AgGaSSe, sheet | DFT-LDA | density of states within about 0.2 eV of the Fermi level 0.733 states/eV per atom
WMoTe4, sheet, +3% uniaxial strain along a shortest lattice vector | GGA-PBE | transverse strain in the plane -0.665 %